Calculated properties

## Cs2HgMnCl6 [Fm-3m]
r2SCAN+U results
magnetic moment: 0.0 μ_B/atom

## V2F7 [C2/c]
r2SCAN+U results
magnetic moment: 0.0 μ_B/atom